First-principles data

| formula | symmetry | functional | density [g/cm³] | E_hull (compound itself excluded from the hull) [meV per atom] | cohesive energy Ec [eV atom⁻¹] | DOS at the Fermi level [per eV per atom] |
|---|---|---|---|---|---|---|
| NaPd2B2 | Fddd | PBE | 5.70 | 243 | 4.19 | 0.29 |